First-principles data

[LDA] hexagonal ZrCo6Ge6 [P6/mmm], (11-20) biaxial strain, ε = -0.8%: N(E) within ~0.4 eV of E_F = 0.702 states/eV per atom, strain-induced change in total energy = 2.263 meV per atom, mean in-plane stress σ_∥ (positive = tensile) = -3.719 GPa
[GGA-PBE] Mo4GaTe8 [F-43m] (remark: doubtful: the average over energy may be far from the value at the Fermi level itself, and can even change the other way): N(E) within ~0.4 eV of E_F = 0.389 states/eV per atom, degree of spin polarisation around E_F = -24.48 %
[PBEsol+SOC] tetragonal IrAgCuAl9 [P4mm], (001) biaxial strain, ε = +0.75%: N(E) within ~0.4 eV of E_F = 0.347 states/eV per atom
[TPSS] orthorhombic Ti3VO8 [Cmmm] (remark: doubtful): N(E) within ~0.4 eV of E_F = 0.251 states/eV per atom, degree of spin polarisation around E_F = 88.55 %
[SCAN] orthorhombic NbW2MoS8 [Pmm2], (010) biaxial strain, ε = +2%: N(E) within ~0.4 eV of E_F = 0.210 states/eV per atom
[GGA-PBEsol] hexagonal WMo7N8 [P-6m2], -1% uniaxial deformation along [1-100] (remark: doubtful: the average over energy may be far from the value at the Fermi level itself, and can even change the other way): N(E) within ~0.4 eV of E_F = 0.391 states/eV per atom
[WC] tetragonal TiTa2Co9 [P4/mmm], at 10 GPa: N(E) within ~0.4 eV of E_F = 1.052 states/eV per atom
[optB88-vdW] cubic Ta4AlTe8 [F-43m] (remark: doubtful): N(E) within ~0.4 eV of E_F = 0.473 states/eV per atom
[PBE+U] Li3V3NbO8 [C2/m], -3% biaxial strain in the (001) plane: N(E) within ~0.4 eV of E_F = 0.121 states/eV per atom, degree of spin polarisation around E_F = -5.34 %, largest single-site spin moment (m_max) = 1.894 μB
[PW91] cubic La4Sb3 [I-43d], -0.8% uniaxial deformation along [111]: N(E) within ~0.4 eV of E_F = 0.889 states/eV per atom
[rev-vdW-DF2] rhombohedral ZnIn2P2Cl2 [R3m]: N(E) within ~0.4 eV of E_F = 0.361 states/eV per atom
[rev-vdW-DF2] hexagonal Mo3SnS8 [P-6m2], (0001) biaxial strain, ε = -0.5%: N(E) within ~0.4 eV of E_F = 0.096 states/eV per atom, strain-induced change in total energy = 0.842 meV per atom, mean in-plane stress σ_∥ (positive = tensile) = -1.180 GPa
[GGA-PBE] MnFe2CoNi8 [C2/m], -1% uniaxial strain along [100]: N(E) within ~0.4 eV of E_F = 0.876 states/eV per atom, degree of spin polarisation around E_F = -38.34 %, largest single-site spin moment (m_max) = 3.186 μB, strain-induced change in total energy = 0.926 meV per atom, σ (uniaxial, tension positive) = -2.655 GPa
[GGA-PBEsol] monoclinic Pt2Pd2GeSi [Cm], +2.4% uniaxial deformation along [010]: N(E) within ~0.4 eV of E_F = 0.346 states/eV per atom, σ (uniaxial, tension positive) = 2.282 GPa
[GGA-PBEsol] orthorhombic NbTaO4 [Pmn2_1]: N(E) within ~0.4 eV of E_F = 0.425 states/eV per atom
[GGA-PBE] orthorhombic SrCa2Pd3O6 [Cmmm]: N(E) within ~0.4 eV of E_F = 0.405 states/eV per atom
[GGA-PBE] HfTaV4 [R-3m] (remark: doubtful): N(E) within ~0.4 eV of E_F = 1.480 states/eV per atom
[TPSS] cubic LiInIr4O8 [F-43m]: N(E) within ~0.4 eV of E_F = 0.264 states/eV per atom
[GGA-PBE] GeSi9C2 [P3m1], +2.25% biaxial strain in the (0001) plane, other dimensions held: N(E) within ~0.4 eV of E_F = 0.078 states/eV per atom, strain-induced change in total energy = 10.60 meV per atom, mean in-plane stress σ_∥ (positive = tensile) = 4.275 GPa
[GGA-PBE] cubic Pd2LiBi [Fm-3m]: N(E) within ~0.4 eV of E_F = 0.436 states/eV per atom
[GGA-PBE] tetragonal BaMnZn2 [P4/mmm], ferromagnetic (100) planes stacked antiferromagnetically: N(E) within ~0.4 eV of E_F = 0.753 states/eV per atom, largest single-site spin moment (m_max) = 3.581 μB, total energy relative to the ferromagnetically initialized calculation = 35.25 meV per Mn atom
[GGA-PBE] cubic LiTi2Te4 [Fd-3m] (remark: doubtful): N(E) within ~0.4 eV of E_F = 0.613 states/eV per atom, degree of spin polarisation around E_F = 58.81 %
[r2SCAN+rVV10] Ru5Rh [P-3m1], +2.4% biaxial strain in the (0001) plane, other dimensions held: N(E) within ~0.4 eV of E_F = 0.919 states/eV per atom, strain-induced change in total energy = 35.23 meV per atom, mean in-plane stress σ_∥ (positive = tensile) = 16.46 GPa
[r²SCAN] Fe13Co3 [P4/mmm], +3% biaxial strain in the (001) plane: N(E) within ~0.4 eV of E_F = 0.532 states/eV per atom, degree of spin polarisation around E_F = -50.88 %, largest single-site spin moment (m_max) = 2.807 μB, strain-induced change in total energy = 14.54 meV per atom, mean in-plane stress σ_∥ (positive = tensile) = 7.009 GPa